Crystal & Space group & Case & Theory & Remark & Result \\
\hline
ordered Hf0.5Zr0.5O2 & Pc & hydrogen–titanium defect pair (H_i–Ti_Hf), polar orthorhombic phase, Hf and Zr in alternate (001) planes, charge -2, spin 1/2, about C1 symmetry, nucleus: Ti with 7 O at 2.05 to 2.51 Å, part of the defect and with the most spin & DD-PBE0 on HSE06 geometries & transition-metal guests' couplings missed their lab check; much of the isotropic part may be the PAW potential's error; the orbital term is left out, and may be large & ⁴⁷Ti Fermi contact term a_iso 44.9 MHz \\
amorphous In2O3 with an amorphous HfO2 overlayer & - & O atom (bonded to 4 In at 2.16 to 2.27 Å; 2.8 Å from the defect's centre; 4.8 Å into the amorphous In2O3 from the interface) at an O vacancy with added 2 F (charge 0; 5.5 Å into the amorphous In2O3 from the interface) in a stack & HSE06 ΔSCF & atoms' shifts narrowly missed their lab check; one small model of the interface; includes a wider rearrangement of the stack & O 1s core-electron binding energy shift (ΔCEBE), zeroed at the interior average of the amorphous In2O3 film without the defect 0.62 eV \\
one Cl atom on free-standing monolayer 1H-WSe2 with one Se vacancy in the upper face & - & - & HSE06-D3(BJ) on r2SCAN+rVV10 geometries & r2SCAN+rVV10 missed the one such barrier measured; bonds of the sheet break open; partly strain, at r2SCAN+rVV10's lattice constant & saddle-point energy for passage through the sheet relative to the isolated atom 3.97 eV; energy of the penetration transition state referenced to ½ Cl2 5.29 eV; transition-state energy for passing through, relative to an adatom on the pristine sheet 4.91 eV \\
low-density amorphous InGaZnO4 (5.24 g/cm³) & - & O atom (bonded to 1 In, 1 Ga and 1 Zn; to 1 In, 1 Ga and 2 Zn without the defect; 2.93 Å from the defect) at an O vacancy with one H 2.8 Å away (charge -1; as H on metal; the missing O was bonded to 2 Ga and 2 Zn; the metals nearest to the vacant site are Ga at 1.5 Å, Ga at 1.6 Å, Zn at 2.5 Å, Zn at 2.8 Å and Ga at 3.6 Å) & DFT-r2SCAN & such values missed their lab check; a learned potential made the glass; metals trap two of the electrons, and in HSE06 such forms are almost never as stable as charge +1 & ¹⁷O QCC (C_Q) 4.37 MHz; asymmetry η_Q of the quadrupole coupling tensor 0.49 \\
amorphous In-Ga-Zn oxide (In:Ga:Zn = 1:1:4) & - & In atom (with a share of the trapped electrons; neighbours O at 2.12, 2.19 and 2.23 Å; nearest metal Zn at 2.57 Å; 3.89 Å from the defect) at an O vacancy holding one H (charge -1; as H on metal; the missing O was bonded to 1 In and 3 Zn; nearest metals Zn at 1.7 Å, Zn at 1.9 Å, Zn at 2.0 Å, In at 2.4 Å and Zn at 3.6 Å) & HSE06 on r2SCAN geometries & such values missed their lab check, which had only other elements; a learned potential made the glass; it may ionize in a larger cell; metals trap two of the electrons, and in HSE06 such forms are almost never as stable as charge +1; includes a lasting rearrangement of the glass; the sign means little, as η is near 1 & ¹¹⁵In C_Q -240 MHz; asymmetry η_Q of the quadrupole coupling tensor 0.96 \\
amorphous In-Ga-Zn oxide (In:Ga:Zn = 2:2:1) & - & O atom (of a hydroxyl; neighbours Zn at 2.09 Å (which has 4 O), In at 2.16 Å (6 O), Zn at 2.18 Å (6 O); H at 0.977 Å; 0.98 Å from the defect) at interstitial H (charge +1; as a hydroxyl; nearest metals Zn at 2.4 Å, Zn at 2.6 Å, In at 2.7 Å, In at 2.7 Å and In at 2.8 Å), 1 eV broadening, energy scale calibrated to ZnO's measured peak & r2SCAN with half a core hole & such values missed their lab check; a learned potential made the glass & O K-edge absorption threshold (taken at a cross-section of 0.25 Mb) 533.43 eV; normalized first moment of the O K-edge XAS spectrum over 528–548 eV 540.06 eV; energy of the 1st of 4 peaks in the oxygen K-edge X-ray absorption spectrum 537.0 eV; position of the 2nd of 4 oxygen K-edge absorption peaks 539.6 eV; oxygen K-edge NEXAFS peak position (3rd peak out of 4) 541.6 eV; photon energy of the 4th of 4 absorption maxima at the oxygen K edge 545.0 eV \\
amorphous GaZnO_x (Ga/Zn = 2/1) & - & O atom (bonded to 2 Ga and 1 Zn; 3.15 Å from the defect) at an O vacancy (charge 0; the missing O was bonded to 3 Ga; nearest metals Ga at 1.4 Å, Ga at 1.5 Å, Ga at 2.8 Å, Ga at 3.4 Å and Ga at 3.6 Å) & DFT-r2SCAN & such values missed their lab check; a learned potential made the glass; includes a lasting rearrangement of the glass & ¹⁷O QCC (C_Q) 6.06 MHz; asymmetry η_Q of the quadrupole coupling tensor 0.29 \\
Sn4 on S-deficient monolayer MoS2 (freestanding, one S vacancy per 16 top S sites) & - & lowest form found, unreacted with the surface & HSE06+D3(BJ)//r2SCAN+rVV10 & the same calculation in r2SCAN+rVV10 missed its lab check; the flat form isn't level & binding energy per atom relative to free atoms (positive = bound) 3.30 eV \\
iridium adatom on magnesium (0001) & - & - & RPBE & the same calculation in r2SCAN+rVV10 missed its lab check on barriers; the adatom is metastable, as it's lower once it enters or rearranges the surface & energy barrier for the exchange mechanism with a surface atom 0.118 eV \\
Zn2SnO4 & P4_122 & platinum atom occupying a tin lattice site & r2SCAN with HSE06 band edges & the carriers may be the host's own; a charge may not be stable; such peaks were too low in GaN & emission peak energy for radiative electron capture in charge state +1 1.72 eV \\
outward diffusion of O at the Pt(111) surface & - & the most weakly bound atom of an adsorbed layer of 4.2 O atoms/nm² (2 per cell), with the others left on the surface, from its most stable site up to 2.15 Å deep to that on the surface & RPBE + harmonic transition-state theory on rescaled rev-vdW-DF2 geometries and vibrations & not checked against measurements & log₁₀[k(200 °C)/s⁻¹] 12.0; log₁₀[k(300 °C)/s⁻¹] 12.2; log₁₀[k(400 °C)/s⁻¹] 12.3 \\
interstitial La in amorphous TaC & - & relaxed from the largest voids, mean over sites & DFT-r2SCAN & this method missed its lab check; a learned potential made the glass; an estimate, as the glass settled further at some sites; some hops end in hardly any well; the glass settled further at some sites; other atoms move most in some hops; some hops don't start from their lowest state; single hops understate the barrier to diffusion & E_sol at the TS of the minimum-barrier hop (vs. bulk La) 2.14 eV \\
α-Al2O3 & R-3c & Hf on Al's site next to Y on Al's site, charge -1 & DFT-r2SCAN & such values missed their lab check & initial-state O 1s core-level shift ΔE_B with respect to the perfect crystal for the atom at 3.0 Å from the defect centre -0.69 eV; initial-state O 1s core-level shift ΔE_B with respect to the perfect crystal for the atom at 3.2 Å from the defect centre -0.67 eV; initial-state O 1s core-level shift ΔE_B with respect to the perfect crystal for the atom at 3.4 Å from the defect centre -0.70 eV; initial-state O 1s core-level shift ΔE_B with respect to the perfect crystal for the atom at 3.6 Å from the defect centre -0.39 eV; initial-state O 1s core-level shift ΔE_B with respect to the perfect crystal for the atom at 3.8 Å from the defect centre -0.70 eV; initial-state O 1s core-level shift ΔE_B with respect to the perfect crystal for the atom at 4.8 Å from the defect centre -0.73 eV \\
dissociation of adsorbed CH2C into adsorbed CHC and H on N-precovered Ir(111) (3.9 N atoms per nm²) & - & 1.03 nm² cell & rev-vdW-DF2 & this method missed its lab check on clean surfaces' barriers & reaction barrier measured from the adsorbed reactant 1.67 eV; activation energy of the reverse reaction from the separately adsorbed products 0.82 eV; transition-state destabilization relative to the clean surface, both energies referenced to the gas (positive = less stable) 0.66 eV \\
bare monoclinic ZrO2(-111) & - & Cl atom (bonded to 2 Zr of the surface) of reacted PCl3 (split into Cl2P (on O and Zr) and Cl (on Zr)), coverage 0.75 per nm² & HSE06 ΔSCF on r2SCAN+rVV10 geometries & not checked against measurements; other products may be lower & ΔBE(Cl 2p3/2) vs. Cl bonded to P in PCl3(g) -3.11 eV \\
amorphous GaZnO_x (Ga/Zn = 1/5) & - & O atom (bonded to 3 Zn; 2.91 Å from the defect) at an O vacancy holding one H (charge -1; as H on metal; the missing O was bonded to 4 Zn; nearest metals Zn at 1.6 Å, Zn at 1.8 Å, Zn at 1.8 Å, Zn at 2.5 Å and Zn at 3.4 Å) & LAK on r2SCAN geometries & such values missed their lab check; a learned potential made the glass; metals trap two of the electrons, and in HSE06 such forms are almost never as stable as charge +1 & ¹⁷O QCC (C_Q) 4.21 MHz \\